According to HISS, an O vacancy with added F near the interface of SiO2 on the polar faces of 4H-SiC (model 3) (0.8 Å from interface 1 on the amorphous SiO2 side, Si-face (0001) 4H-SiC/SiO2 interface) (remark: one site in one model; the carrier is trapped on other atoms nearby; the passivant doesn't stay bonded at the defect; not checked against measurements) has a fluorine binding energy (positive when bound, relative to the free atom) for a charge-conserving reaction at q = -1 of 5.77 eV.

At the HISS level, an In dangling bond (backed by two As and one O) with added F near the interface of Al2O3 on In-terminated InAs(001) (0.5 Å into the InAs from interface 2, the lower cation-terminated (001) face of InAs against Al2O3) (remark: one site in one model; a nearby site is lower; a lower state of another sort isn't counted; the site was built around H, so may be tight; a lower structure may be missing; the passivant also bonds to other atoms; includes a wider rearrangement of the stack; not checked against measurements) shows a binding energy of F in the p-type limit (E_F at the InAs VBM, free-atom reference, positive if bound) of 3.93 eV, an E_bind(F) (isolated-atom reference, exothermic positive, E_F at midgap of InAs) of 4.21 eV and a binding energy relative to an isolated F atom with the Fermi level at the conduction band minimum of InAs (positive = bound) of 4.48 eV.

According to r2SCAN, an O vacancy with added F near the interface of orthorhombic Hf0.5Zr0.5O2(100) on amorphous SiO2 (5.7 Å into the amorphous SiO2 from interface 1) (remark: one site in one model; not checked against measurements) has a fluorine binding energy (positive when bound, relative to the free atom) for a charge-conserving reaction at q = 0 of 4.90 eV and a binding energy (positive if bound) relative to a free F atom (Fermi level at the CBM of orthorhombic Hf0.5Zr0.5O2) of 4.90 eV.

According to HSE06, tin substituting for indium together with added fluorine near the amorphous HfO2/amorphous In2O3 interface (d_int = 6.6 Å (in a-In2O3, from interface #1)) (remark: one site in one model; the passivant doesn't stay bonded at the defect; includes a wider rearrangement of the stack; not checked against measurements) has a fluorine binding energy (positive when bound, relative to the free atom) for a charge-conserving reaction at q = +1 of 1.98 eV, a dissociation energy for release of a free F atom, E_F = E_VBM of a-In2O3 of 4.16 eV and an E_bind of F (isolated-atom reference, positive = stable against loss of the atom), E_F at mid-gap of amorphous In2O3 of 3.14 eV.

According to HISS, N on O's site with added F near the interface of amorphous SiO2 on amorphous InGaZnO4 (3.0 Å into the amorphous InGaZnO4 from interface 1) (remark: one site in one model; includes a wider rearrangement of the stack; an unsure charge correction; its depth differs with its charge; not checked against measurements) has a fluorine binding energy (positive when bound, relative to the free atom) for a charge-conserving reaction at q = +6 of 3.37 eV, a fluorine binding energy (positive when bound, relative to the free atom) for a charge-conserving reaction at q = +5 of 0.47 eV, a fluorine binding energy (positive when bound, relative to the free atom) for a charge-conserving reaction at q = +4 of 4.80 eV, a fluorine binding energy (positive when bound, relative to the free atom) for a charge-conserving reaction at q = +3 of 4.10 eV, a fluorine binding energy (positive when bound, relative to the free atom) for a charge-conserving reaction at q = +2 of 4.84 eV and a dissociation energy for release of a free F atom, E_F = E_VBM of a-InGaZnO4 of 1.16 eV.

According to r2SCAN, Sn on Ga's site with added F near the interface of amorphous HfO2 on amorphous InGaZnO4 (6.2 Å into the amorphous InGaZnO4 from interface 1) (remark: one site in one model; not checked against measurements) has a dissociation energy for release of a free F atom, E_F = E_VBM of a-InGaZnO4 of 2.08 eV, an E_bind of F (isolated-atom reference, positive = stable against loss of the atom), E_F at mid-gap of amorphous InGaZnO4 of 2.83 eV and a detachment energy of fluorine as a free atom when the Fermi level lies at the conduction band edge of amorphous InGaZnO4 of 3.59 eV.

According to r2SCAN, the oxygen-vacancy–fluorine complex near the interface of Al2O3-capped GaN(0001) (GaN(000-1)/a-Al2O3, N face, interface 2, distance 1.1 Å into a-Al2O3) (remark: one site in one model; a nearby site is lower; a lower state of another sort isn't counted; a lower structure may be missing; not checked against measurements) has a binding energy of F in the p-type limit (E_F at the GaN VBM, free-atom reference, positive if bound) of 6.50 eV.

According to HSE06, an N dangling bond (backed by two Si) with added F near the interface of Si2N2O on Si(001) (3.2 Å into the amorphous Si2N2O from interface 2) (remark: one site in one model; the site was built around H, so may be tight; a lower structure may be missing; not checked against measurements) has a fluorine binding energy (positive when bound, relative to the free atom) for a charge-conserving reaction at q = 0 of 2.95 eV, a fluorine binding energy referenced to the free atom for a Fermi level at the silicon valence band edge (positive when bound) of 2.85 eV, an E_bind (isolated F atom reference, E_F = E_V + E_g/2 of Si, > 0 if bound) of 2.28 eV and a fluorine binding energy referenced to the free atom for a Fermi level at the silicon conduction band edge (positive when bound) of 1.72 eV.

At the HISS level, an O vacancy with added F near the interface of amorphous SiO2 on β-Ga2O3(-201) (1.0 Å into the β-Ga2O3 from interface 1) (remark: one site in one model; not checked against measurements) shows a fluorine binding energy (positive when bound, relative to the free atom) for a charge-conserving reaction at q = +1 of 6.46 eV, a fluorine binding energy (positive when bound, relative to the free atom) for a charge-conserving reaction at q = 0 of 4.56 eV, a binding energy (positive if bound) relative to a free F atom (Fermi level at the VBM of β-Ga2O3) of 3.18 eV, a binding energy (positive if bound) relative to a free F atom (Fermi level at mid-gap of β-Ga2O3) of 5.85 eV and a binding energy (positive if bound) relative to a free F atom (Fermi level at the CBM of β-Ga2O3) of 4.67 eV.

At the HSE06 level, a Ga dangling bond (backed by three N) after F addition, near the interface of Si3N4 on the polar faces of Al0.25Ga0.75N (cation-polar (0001) Al0.25Ga0.75N/Si3N4 interface #1, site 0.6 Å into Al0.25Ga0.75N) (remark: one site in one model; the defect moves or rebonds away from this site; the site was built around H, so may be tight; a lower structure may be missing; the passivant also bonds to other atoms; not checked against measurements) shows a binding energy relative to an isolated F atom with the Fermi level at the conduction band minimum of Al0.25Ga0.75N (positive = bound) of 4.85 eV.

According to HSE06, an As vacancy complexed with F near the interface of coherently strained In0.5Ga0.5As on InP(001) (0.8 Å from interface 1 on the In0.5Ga0.5As side) (remark: one site in one model; not checked against measurements) has a fluorine binding energy (positive when bound, relative to the free atom) for a charge-conserving reaction at q = +2 of 5.41 eV, a fluorine binding energy (positive when bound, relative to the free atom) for a charge-conserving reaction at q = +1 of 4.34 eV and a binding energy of F in the p-type limit (E_F at the In0.5Ga0.5As VBM, free-atom reference, positive if bound) of 4.90 eV.

At the HSE06 level, a P vacancy with added F near the interface of Al2O3 on In-terminated InP(001) (2.0 Å into the InP from interface 1, the upper cation-terminated (001) face of InP against Al2O3) (remark: one site in one model; includes a wider rearrangement of the stack; not checked against measurements) shows a fluorine binding energy (positive when bound, relative to the free atom) for a charge-conserving reaction at q = -1 of 4.60 eV and a binding energy of F in the p-type limit (E_F at the InP VBM, free-atom reference, positive if bound) of 4.92 eV.